First-principles data

the reaction CH3CH2I* → CH2CH2I* + H* on Mo(110) precovered with 10.7 CO per nm², 1.12 nm² cell; optB88-vdW//rev-vdW-DF2 (remark: the same calculation in rev-vdW-DF2 missed its lab check on clean surfaces' barriers; the barrier may be too high, as the path starts above the reactants' lowest state; further bonds break past the saddle); activation energy from the adsorbed reactant: 1.22 eV; reverse reaction barrier with respect to separately adsorbed products: 0.17 eV; ETS − E(gas-phase reactant): 0.87 eV
CF₄(a) → CF₃(a) + F(a) on the Ir(100) facet; rev-vdW-DF2 (remark: this method missed its lab check); activation energy from the adsorbed reactant: 1.97 eV; ETS − E(gas-phase reactant): 1.81 eV